Computed values

| Crystal | Symmetry | Method | Result | experimental value |
|---|---|---|---|---|
| TcY2S4 | Cmc21, orthorhombic | r2SCAN+rVV10 | crystallographic density D_x 4.84 g/cm³; decomposition energy (negative if stable) 157 meV atom⁻¹; cohesive energy E_c 5.68 eV atom⁻¹ | - |
| NiMgGe | F-43m, cubic | r2SCAN meta-GGA | crystallographic density D_x 5.41 g/cm³; decomposition energy (negative if stable) 142 meV atom⁻¹; cohesive energy E_c 3.64 eV atom⁻¹; density of states at the Fermi energy 0.50 per eV per atom | - |
| RhAl3O6 | R-3, rhombohedral | r2SCAN+rVV10 | crystallographic density D_x 5.17 g/cm³; decomposition energy (negative if stable) 50 meV atom⁻¹; cohesive energy E_c 6.13 eV atom⁻¹ | - |
| SnRh | Pm-3m, cubic | DFT (PBE) | crystallographic density D_x 10.54 g/cm³; cohesive energy E_c 4.75 eV atom⁻¹; density of states at the Fermi energy 0.85 per eV per atom | - |
| Tc3FeO12 | R-3c, rhombohedral | r2SCAN meta-GGA | crystallographic density D_x 3.11 g/cm³; decomposition energy (negative if stable) -31 meV atom⁻¹; cohesive energy E_c 5.06 eV atom⁻¹ | - |
| Fe5NaO8 | R3m, rhombohedral | r2SCAN meta-GGA | crystallographic density D_x 4.71 g/cm³; decomposition energy (negative if stable) 52 meV atom⁻¹; cohesive energy E_c 5.03 eV atom⁻¹ | - |
| Cr2V3C4 | Cmcm, orthorhombic | DFT (PBE) | crystallographic density D_x 6.12 g/cm³; decomposition energy (negative if stable) 67 meV atom⁻¹; cohesive energy E_c 6.53 eV atom⁻¹; density of states at the Fermi energy 0.76 per eV per atom | - |
| CeTa3PtB4 | Imm2 | DFT (PBE) | crystallographic density D_x 12.92 g/cm³; decomposition energy (negative if stable) 117 meV atom⁻¹; cohesive energy E_c 7.32 eV atom⁻¹; density of states at the Fermi energy 0.41 per eV per atom | - |
| MgF2 | Im-3m | DFT (PBE) | crystallographic density D_x 1.06 g/cm³; decomposition energy (negative if stable) 140 meV atom⁻¹; cohesive energy E_c 4.65 eV atom⁻¹ | MgF2 (P42/mnm): cohesive energy = 4.91 eV per atom (heats of formation); MgF2 (sellaite, P42/mnm): density = 3.177 g/cm³ (X-ray) |
| NiCsO2 | C2/c, monoclinic | r2SCAN meta-GGA | crystallographic density D_x 4.22 g/cm³; decomposition energy (negative if stable) 12 meV atom⁻¹; cohesive energy E_c 4.07 eV atom⁻¹ | - |
| RuNbTi2 | Fm-3m, cubic | r2SCAN meta-GGA | crystallographic density D_x 7.69 g/cm³; cohesive energy E_c 5.78 eV atom⁻¹; density of states at the Fermi energy 1.307 per eV per atom | - |
| MgCl2 | P-62m, hexagonal | vdW-DF-cx | crystallographic density D_x 2.42 g/cm³; decomposition energy (negative if stable) 272 meV atom⁻¹ | MgCl2 (R-3m): density = 2.316 g/cm³ (293 K) |
| GaI | Cmcm | rev-vdW-DF2 | crystallographic density D_x 5.06 g/cm³; decomposition energy (negative if stable) -33 meV atom⁻¹ | - |
| BiHg2Eu | Fm-3m, cubic | r2SCAN+rVV10 | crystallographic density D_x 11.63 g/cm³; decomposition energy (negative if stable) 45 meV atom⁻¹; cohesive energy E_c 2.11 eV atom⁻¹; density of states at the Fermi energy 0.71 per eV per atom | - |
| Al2Ga2CaSr | P-6m2, hexagonal | r2SCAN meta-GGA | crystallographic density D_x 3.51 g/cm³; decomposition energy (negative if stable) 39 meV atom⁻¹; cohesive energy E_c 3.23 eV atom⁻¹; density of states at the Fermi energy 0.48 per eV per atom | - |
| 3R-Ta2CS2 | R-3m | r2SCAN+rVV10 | crystallographic density D_x 9.12 g/cm³; decomposition energy (negative if stable) -40 meV atom⁻¹; cohesive energy E_c 7.19 eV atom⁻¹; density of states at the Fermi energy 0.27 per eV per atom | - |